Calculated properties

Formula; Space group; Theory; Largest atomic moment [μB]; Magnetisation [T]; Lead of parallel spins over the best other order [meV per magnetic atom]
orthorhombic K₂CoO₃; Cmcm, #63; r2SCAN+rVV10; 1.92; 0.00; -31